DFT results

We ran HSE06 on r2SCAN geometries on a Zn atom (neighbours O at 1.85, 1.93 and 1.99 Å; nearest metal Zn at 2.96 Å; 1.96 Å from the defect) at an O vacancy (charge +1; the missing O was bonded to 1 Ga and 2 Zn; nearest metals Ga at 1.7 Å, Zn at 2.0 Å, Zn at 2.1 Å, Zn at 3.0 Å and Ga at 3.5 Å) in amorphous multicomponent oxide with In, Ga and Zn cations in a mole ratio of 2:1:3 (remark: a learned potential made the glass; this form is never the stable one in HSE06) and found that its net s spin on the atom (in its PAW sphere) is 0.010 electrons, its net p spin on the atom (in its PAW sphere) is 0.016 electrons and its net d spin on the atom (in its PAW sphere) is 0.006 electrons. When polar orthorhombic (Pca21) HfO2 with Sc on 6.25% of the cation sites and compensating vacancies on 1.56% of the O sites ((001) layer strained biaxially by -1%, random alloy modelled by a single Hf30Sc2O63 SQS, no domain walls, long axis as 1 and polarization direction as 3, fluorite taken as the nonpolar reference) is calculated with r2SCAN+rVV10 (remark: not checked against measurements), the elastic constant C11 is 433 GPa, the elastic constant C22 is 413 GPa, the elastic constant C33 is 422 GPa, the elastic constant C23 is 144 GPa, the elastic constant C13 is 134 GPa and the elastic constant C12 is 181 GPa. We ran PBEsol on rutile TiO2 ((110) film strained 50% of the way to the lattice of RuO2, space group Cmm2, the ideal rutile cell's axes a ≤ b) (remark: the same calculation in PBEsol on the r2SCAN+rVV10 structure missed its lab check) and found that its optical permittivity along a is 7.42, its optical permittivity along b is 7.42 and its optical permittivity along c is 8.32. We ran ωB97X-D3(BJ) on gaseous Zn(allyl)2 (name: bis(allyl)zinc) and found that its shortest Zn-C distance (center to ligand) is 1.958 Å, its longest Zn-C distance (center to ligand) is 3.686 Å and its allyl-Zn-allyl angle is 134 degrees. We ran RPBE on r2SCAN+rVV10 geometries on a shorted capacitor of polar (Pca21) Hf0.5Zr0.5O2 (111) between Ru(0001) electrodes (6 cation planes thick, ordered alloy, hcp Ru strained to fit the film, abrupt single-domain model, polarization counted from cubic fluorite, with 1/4 O removed for each outermost cation at its top interface) (remark: not checked against measurements) and found that its difference between the polarities in the two interfaces' mean electron barrier (polarized up minus down) is -0.01 eV and its energy difference between the polarities (polarized up minus down) is 0.06 J/m². When a surface Al atom (bonded to F and 4 O, and to F of the adsorbate; 1.6 Å below the adsorbate-free surface's top heavy atom) beside intact adsorbed ClF3 on a-Al2O3 (7.2 F/nm²) (0.90 nm⁻² coverage) is calculated with r2SCAN on r2SCAN+rVV10 geometries (remark: one small patch, and a learned potential made the glass; the surface is metastable, as it has a lower form; partly dissociated, with a bond stretched by over 18%; a bond of the surface opens), the Bader charge of Al (ground state) is 2.53 e and the Bader charge of Al (with the core hole, counting its charge) is 3.00 e. When CCCCC* → CCC* + C2* on Si-terminated tetragonal WSi2(112) is calculated with harmonic transition-state theory on rev-vdW-DF2 (remark: this method missed its lab check on barriers; the surface itself rearranges), the log10 of the forward rate constant in s⁻¹ (200 °C) is -7.0, the log10 of the forward rate constant in s⁻¹ (300 °C) is -3.4, the log10 of the forward rate constant in s⁻¹ (400 °C) is -0.8 and the log10 of the backward rate constant in s⁻¹ (300 °C, per site at unit coverages) is 3.2. We ran r2SCAN+rVV10 on SiH2/Mo(110), clean surface (molecular adsorbate, areal density 0.89 nm⁻²) (remark: at best metastable, as a reacted form is lower in r2SCAN+rVV10) and found that its deformation energy of the surface is 0.13 eV, its deformation energy of the adsorbate is 0.21 eV, its interaction energy of the deformed adsorbate and surface is -5.18 eV, its nonlocal dispersion term of the adsorption energy is -0.23 eV, its zero-point energy change on adsorption is 0.10 eV and its highest harmonic wavenumber of the adsorbate is 2175 cm-1.